| formula | case | method | remark | common logarithm of the rate coefficient in s⁻¹ for reaction from the adsorbed state at T = 300 °C | common logarithm of the rate coefficient in s⁻¹ for reaction from the adsorbed state at T = 400 °C |
|---|---|---|---|---|---|
| α-cristobalite SiO<sub>2</sub>(101) surface with 4.9 single silanol groups/nm² | reaction O-H* + AlH3(NMe3) → O-AlH2(NMe3)* + H2 (first ligand exchange), in-plane supercell area of 1.63 nm² | transition-state theory on HSE06-D3(BJ)//r²SCAN+rVV10 | r2SCAN+rVV10 missed its lab check on barriers | 8.0 | 8.6 |